Calculated properties

r2SCAN run on SrAuIn in Pnma, (010) surface, 7.1 Å film finished: surface energy σ = 0.82 J/m2
PET-OMat-S (machine-learned potential) run on VMnCoSi(110) surface in F-43m, slab thickness = 5.9 Å finished: surface energy σ = 2.20 J/m2
HISS run on Cd2SnSiP4(100) surface in I-4, slab thickness = 11.5 Å (remark: doubtful: it includes the strain energy of another functional's geometry) finished: surface energy σ = 0.98 J/m2
PBEsol run on MgCd4O5(100) surface in I-4, slab thickness = 3.9 Å finished: surface energy σ = 1.29 J/m2
SOGGA run on InAuNiSn(010) surface in C2/m, slab thickness = 4.1 Å (remark: doubtful: it includes the strain energy of another functional's geometry) finished: surface energy σ = 1.11 J/m2
PBEsol run on Y2Pt(001) surface in Pnma, slab thickness = 8.7 Å finished: surface energy σ = 1.08 J/m2
PBEsol run on Gd3CuO6(110) surface in P-1, slab thickness = 8.8 Å (remark: doubtful: the cells may differ in a second way, such as a distortion that only some of them made, so their differences needn't come from the stated change) finished: surface energy σ = 0.89 J/m2
r2SCAN run on Mg2ZnTe3(010) surface in Cc, slab thickness = 20.1 Å finished: surface energy σ = 0.34 J/m2
PBEsol run on Mg3La in P63/mmc, (0001) surface, 10.5 Å film finished: surface energy σ = 0.80 J/m2
SCAN run on IrN2 in P21/c, (001) surface, 9.3 Å film (remark: doubtful: it includes the strain energy of another functional's geometry) finished: surface energy σ = 0.52 J/m2
HISS+SOC run on LaCoN3(100) surface in P-1, slab thickness = 4.0 Å (remark: doubtful: it includes the strain energy of another functional's geometry) finished: surface energy σ = 0.57 J/m2
HSE06 run on fcc zirconium(110) surface, slab thickness = 7.9 Å (remark: doubtful: it includes the strain energy of another functional's geometry) finished: surface energy σ = 1.72 J/m2; vs experiment: Zr (α (hcp), P63/mmc): mean surface energy 1.9 J/m²
HSE06 run on LuPb2 in I4/mmm, (101) surface, 14.5 Å film (remark: doubtful: it includes the strain energy of another functional's geometry) finished: surface energy σ = 0.58 J/m2
SCAN+rVV10 run on HfZrSbAs(11-20) surface in P-6m2, slab thickness = 9.7 Å (remark: doubtful: it includes the strain energy of another functional's geometry) finished: surface energy σ = 1.67 J/m2
HSE06 run on HfTa2Ge2(100) surface in P4/mbm, slab thickness = 3.5 Å (remark: doubtful: it includes the strain energy of another functional's geometry) finished: surface energy σ = 2.52 J/m2
r2SCAN run on silver gallium oxide(010) surface in Pna2_1, slab thickness = 10.6 Å finished: surface energy σ = 1.20 J/m2
LDA run on Sr2Ni3(100) surface in Immm, slab thickness = 6.3 Å (remark: doubtful: it includes the strain energy of another functional's geometry) finished: surface energy σ = 1.10 J/m2
PET-OMat-S (machine-learned potential) run on uranium dibismuthide(100) surface in P4/nmm, slab thickness = 4.4 Å (remark: not the ground state) finished: surface energy σ = 0.64 J/m2
PBEsol run on La3RuIn(10-10) surface in P6_3/mmc, slab thickness = 19.5 Å finished: surface energy σ = 0.69 J/m2
PBEsol run on InAl2AsSb2 in Imm2, (100) surface, 10.8 Å film finished: surface energy σ = 0.60 J/m2
r²SCAN+rVV10 run on Rh2Si(100) surface in Pnma, slab thickness = 10.7 Å (remark: doubtful: it includes the strain energy of another functional's geometry) finished: surface energy σ = 2.68 J/m2
EAM (force field) run on Co2PdNi6(001) surface in C2/m, slab thickness = 7.1 Å finished: surface energy σ = 2.14 J/m2
MEAM (force field) run on nickel(111) surface in Fm-3m, slab thickness = 12.0 Å finished: surface energy σ = 1.60 J/m2; vs experiment: Ni (Fm-3m): mean surface energy 1.9 J/m²
PBEsol run on CoPtNi2Si5(11-20) surface in P3m1, slab thickness = 7.5 Å finished: surface energy σ = 1.67 J/m2
PET-OMAD-S (machine-learned potential) run on MgCd2Se2Te in P3m1, (11-20) surface, 8.7 Å film finished: surface energy σ = 0.31 J/m2
AM05 run on MgCd4S3Te2(100) surface in I-4m2, slab thickness = 4.3 Å (remark: doubtful: it includes the strain energy of another functional's geometry) finished: surface energy σ = 0.28 J/m2
SevenNet-0 (machine-learned potential) run on NaCaCoH6(110) surface in F-43m, slab thickness = 9.8 Å finished: surface energy σ = 0.37 J/m2
rMS-RPBEl run on Ti3Sb(111) surface in Pm-3m, slab thickness = 7.1 Å (remark: doubtful: it includes the strain energy of another functional's geometry) finished: surface energy σ = 1.43 J/m2
PBEsol run on Hf2TaSi2(100) surface in P4/mbm, slab thickness = 6.8 Å finished: surface energy σ = 2.86 J/m2
PBEsol+SOC run on Hf3MnIr2 in P4/mmm, (110) surface, 4.6 Å film (remark: doubtful: it includes the strain energy of another functional's geometry) finished: surface energy σ = 2.01 J/m2
r2SCAN run on LaRu2GeN(100) surface in Cmcm, slab thickness = 3.9 Å finished: surface energy σ = 1.56 J/m2
rev-vdW-DF2 run on Nb2IrPd(110) surface in P4/mmm, slab thickness = 7.9 Å (remark: doubtful: it includes the strain energy of another functional's geometry) finished: surface energy σ = 2.59 J/m2